DFT results

We ran DFT-r2SCAN on Ca6TiO8 in Fm-3m (at 600 K) and found that its size of cubic forces relative to harmonic forces in per cent for classical thermal motion is 20, its percentage of the inverse lifetime of heat-carrying phonons due to four-phonon collisions is 9 and its coherences' conductivity κ_C as a percentage of total lattice thermal conductivity is 18.
We ran DFT-r2SCAN on monoclinic vanadium antimonate in P2_1/c (300 K) and found that its size of cubic forces relative to harmonic forces in per cent for classical thermal motion is 13, its percentage of the inverse lifetime of heat-carrying phonons due to four-phonon collisions is 2 and its coherences' conductivity κ_C as a percentage of total lattice thermal conductivity is 1.
When monoclinic Mn3Cd2O8 in C2/m (600 K) is calculated with r²SCAN+U, the size of cubic forces relative to harmonic forces in per cent for classical thermal motion is 20, the percentage of the inverse lifetime of heat-carrying phonons due to four-phonon collisions is 10 and the coherences' conductivity κ_C as a percentage of total lattice thermal conductivity is 9.
We ran DFT-r2SCAN on marcasite-type FeP2 in Pnnm (at 600 K) and found that its size of cubic forces relative to harmonic forces in per cent for classical thermal motion is 16, its percentage of the inverse lifetime of heat-carrying phonons due to four-phonon collisions is 12 and its coherences' conductivity κ_C as a percentage of total lattice thermal conductivity is 1.
When CuFeF6 in R-3 (at 300 K) is calculated with r²SCAN+U, the size of cubic forces relative to harmonic forces in per cent for classical thermal motion is 19, the percentage of the inverse lifetime of heat-carrying phonons due to four-phonon collisions is 8 and the coherences' conductivity κ_C as a percentage of total lattice thermal conductivity is 4.
We ran r²SCAN+rVV10 on Ba2SrCaTe4 in P2/m (at 300 K) and found that its size of cubic forces relative to harmonic forces in per cent for classical thermal motion is 20, its percentage of the inverse lifetime of heat-carrying phonons due to four-phonon collisions is 11 and its coherences' conductivity κ_C as a percentage of total lattice thermal conductivity is 3.
We ran r²SCAN+U on triclinic FeGeF6 in P-1 (300 K) and found that its size of cubic forces relative to harmonic forces in per cent for classical thermal motion is 17, its percentage of the inverse lifetime of heat-carrying phonons due to four-phonon collisions is 15 and its coherences' conductivity κ_C as a percentage of total lattice thermal conductivity is 8.
When monoclinic ordered ZnGeAs1.5P0.5 in C2 (300 K) is calculated with DFT-r2SCAN, the size of cubic forces relative to harmonic forces in per cent for classical thermal motion is 17, the percentage of the inverse lifetime of heat-carrying phonons due to four-phonon collisions is 8 and the coherences' conductivity κ_C as a percentage of total lattice thermal conductivity is 0.00.
When rhombohedral magnesium selenide in R3m (300 K) is calculated with r²SCAN+rVV10, the size of cubic forces relative to harmonic forces in per cent for classical thermal motion is 22, the percentage of the inverse lifetime of heat-carrying phonons due to four-phonon collisions is 17 and the coherences' conductivity κ_C as a percentage of total lattice thermal conductivity is 0.00.
When BaNiC2 in Amm2 (at 600 K) is calculated with DFT-r2SCAN, the size of cubic forces relative to harmonic forces in per cent for classical thermal motion is 26, the percentage of the inverse lifetime of heat-carrying phonons due to four-phonon collisions is 12 and the coherences' conductivity κ_C as a percentage of total lattice thermal conductivity is 2.
We ran r²SCAN+rVV10 on tetragonal EuCaRb2Sb2 in P-4m2 (300 K) and found that its size of cubic forces relative to harmonic forces in per cent for classical thermal motion is 22, its percentage of the inverse lifetime of heat-carrying phonons due to four-phonon collisions is 18 and its coherences' conductivity κ_C as a percentage of total lattice thermal conductivity is 5.
We ran r²SCAN+rVV10 on NiMnFeS3 in P21/m (at 300 K) and found that its size of cubic forces relative to harmonic forces in per cent for classical thermal motion is 23, its percentage of the inverse lifetime of heat-carrying phonons due to four-phonon collisions is 7 and its coherences' conductivity κ_C as a percentage of total lattice thermal conductivity is 5.